Computed values

At the MACE-MPA-0 (machine-learned potential) level, C15 NbCo2 in Fd-3m (+3% biaxial strain in the (001) plane, other dimensions held) shows a lowest zone-centre optic mode frequency (negative when imaginary) of 69.53 cm^-1. According to DFT (r2SCAN), MgCaSe2 in R3m has a lowest zone-centre optic mode frequency (negative when imaginary) of 41.59 cm^-1, a κl,avg (300 K) of 5.777 W/m·K, a phonon thermal conductivity κph in the plane normal to c at 300 K of 6.666 W/m·K and an average κL at 300 K (isotopically pure) of 5.947 W/m·K. At the DFT (r2SCAN) level, Ca2Sr3BaS6 in Cm shows a calculated density of 3.455 g/cm^3, a mean nearest-neighbour distance of 2.952 Å, a cell parameter a of 22.06 Å, a lattice constant b of 4.233 Å, a lattice parameter c of 7.343 Å and a β angle of the conventional unit cell of 109.4 °. According to PET-MAD-S 1.6 (machine-learned potential), AlGa3NSb3 in Pm has a Debye temperature from elastic constants of 272.3 K. At the DFT (PBEsol) level, GaSnAgF6 in P312 shows an atomic volume of 15.1 Å^3/atom. According to DFT (PBEsol), HfSiGe2O8 in Cmmm has an isotropic aggregate VS of 4.401 km s⁻¹ and a Debye temperature from elastic constants of 681.2 K. At the DFT-LDA level, ordered Sr0.5Ca0.5HgSn in P3m1 shows an electronic density of states near the Fermi level (within about 0.2 eV) of 0.152 states/eV per atom. At the PBEsol+DMFT level, Ga2TiMg in P4/mmm shows a maximum long-time d-shell magnetic moment in the paramagnetic phase of 0.241 Bohr magnetons, a maximum short-time (τ = 0) d-shell moment of 1.692 Bohr magnetons and a quasiparticle mass enhancement factor m*/mb of 1.276. At the hybrid DFT (HSE06) level, MnRh2Sn in I4/mmm shows an electronic density of states near the Fermi level (within about 0.4 eV) of 0.197 states/eV per atom, a VRH shear modulus G of 78.59 GPa, an E_VRH of 206.0 GPa, a maximum zone-centre vibrational frequency of the computational cell of 236.9 cm^-1, a highest spin moment of any atom of 4.382 Bohr magnetons and a ν_VRH of 0.311. According to hybrid DFT (HSE06), CsAcSeTe in R3m has a calculated energy gap of 2.70 eV. According to DFT-LDA, VTiS4 in P2/m (remark: doubtful: it includes the strain energy of another functional's geometry) has a ΔHf of -1.19 eV atom⁻¹. According to PET-OMat-S (machine-learned potential), GaAu2BS4 in I-4 has an atomic volume of 18.9 Å^3/atom.